Calculated properties

Sc4Zn6SiGe [Fmm2] by vdW-DF-C09 => theoretical energy gap 0.00 eV